- AgGa$_{2}$Al$_{6}$ (C2/c): r2SCAN real part of the dielectric function at 633 nm -42, imaginary part of the relative permittivity at 633 nm 33